{"formula": "Hf2MnCo3", "sg": "R-3m", "xc": "OFR2", "remark": "doubtful: it includes the strain energy of another functional's geometry", "formation energy [eV per atom]": -0.37}
{"formula": "Na2HgSnSSe3", "sg": "Cm", "xc": "DFT-PBEsol", "formation energy [eV per atom]": -0.60}
{"formula": "Rb2NaNF6", "sg": "Fm-3m", "xc": "DFT-PBEsol", "volume [Å³ per atom]": 14.0}
{"formula": "La2Mn3ZnSi4", "sg": "P-4m2", "case": "FM ordering", "xc": "DFT-PBEsol", "magnetic moment [μB per atom]": 0.65}
{"formula": "Ga2Sc4N3P3", "sg": "P3m1", "xc": "DFT-r2SCAN", "hole mass (harmonic mean over directions) [m_e]": 0.358}
{"formula": "In7GaSe5S3", "sg": "P3m1", "xc": "rVV10", "formation energy [eV per atom]": -0.52}
{"formula": "TlScF6", "sg": "R-3", "xc": "SevenNet-0 (machine-learned potential)", "remark": "doubtful: it relaxed to a cell whose proportions differ from the given one's by over 8%", "elastic constant C44 [GPa]": 43.40, "Poisson's ratio (Hill average)": 0.172, "longitudinal speed of sound in a polycrystal [km/s]": 3.852, "transverse speed of sound in a polycrystal [km/s]": 2.425, "elastic Debye temperature [K]": 301.8}
{"formula": "AlP2N3", "sg": "P-3m1", "xc": "rev-vdW-DF2", "calculated band gap [eV]": 0.00}
{"formula": "Pb3Nb2HfO9", "sg": "P-3m1", "xc": "DFT-r2SCAN", "density of states within about 0.4 eV of the Fermi level [states/eV per atom]": 0.341}
{"formula": "OsPt6Ni", "sg": "P4/mmm", "xc": "MS0", "density of states within about 0.2 eV of the Fermi level [states/eV per atom]": 1.050, "spin polarisation near the Fermi level [%]": -6.14, "largest spin moment on one atom [μB]": 0.980}
{"formula": "Nb3Te5", "sg": "P1", "xc": "PET-MAD-S 1.6+D3(BJ) (machine-learned potential)", "volume [Å³ per atom]": 25.3}
{"formula": "AsSe", "sg": "P63/mmc", "case": "at 4.5 GPa", "measured": "AsSe (amorphous) at ambient pressure: optical gap = 2.0 eV (approximate)", "xc": "HSE06+D3(BJ)", "calculated band gap [eV]": 0.00}
{"formula": "Sr2CoGe", "sg": "R3m", "case": "+1% uniaxial strain along [0001]", "xc": "PBEsol+SOC", "density of states within about 0.2 eV of the Fermi level [states/eV per atom]": 1.023, "energy relative to the unstrained cell [meV/atom]": 0.321, "uniaxial stress, positive in tension [GPa]": 0.362}
{"formula": "RhNi2Cu2Al5", "sg": "P4mm", "case": "+0.5% biaxial strain in the (001) plane", "xc": "OFR2", "density of states within about 0.2 eV of the Fermi level [states/eV per atom]": 0.357}
{"formula": "Ga7As6Sb", "sg": "R3m", "case": "ε_biax = +1% in the (0001) plane", "xc": "BEEF-vdW", "energy relative to the unstrained cell [meV/atom]": 1.764, "mean in-plane stress, positive in tension [GPa]": 1.236}
{"formula": "BaRhBiO6", "sg": "P-31c", "xc": "DFT-PBEsol", "largest spin moment on one atom [μB]": 0.825, "energy relative to the P312 order [meV/atom]": -1.593}